[r²SCAN] orthorhombic MgMnSe2 in Pnnm: calculated direct gap E_g^dir = 1.73 eV